First-principles data

[r²SCAN+SOC] ZrPd2P2 (zirconium palladium phosphide) (space group P-3m1, trigonal), neutral C interstitial, 30-site supercell, all Δμ = 0 relative to the elemental phases: formation enthalpy = 2.80 eV
[r2SCAN] ZnWO4 (zinc tungsten oxide) (space group P2_1/c, monoclinic): E_f = -2.03 eV per atom; vs expt.: ZnWO4 (P2/c): formation enthalpy = -293 kcal/mol (298 K)